{"formula": "CaWO4", "sg": "I41/a", "case": "+2.25% shear strain between [110] and [001]", "xc": "r2SCAN", "mean distance to the nearest neighbour [Å]": 1.902, "shortest distance from O to its first shell of neighbours [Å]": 1.797, "longest distance from O to its first shell of neighbours [Å]": 1.800}
{"formula": "CuCo7Ta3Nb", "sg": "P3m1", "xc": "PET-OMat-S (machine-learned potential)", "elastic constant C44 [GPa]": 62.21, "Poisson's ratio (Hill average)": 0.315, "longitudinal speed of sound in a polycrystal [km/s]": 5.165, "transverse speed of sound in a polycrystal [km/s]": 2.684, "elastic Debye temperature [K]": 382.4}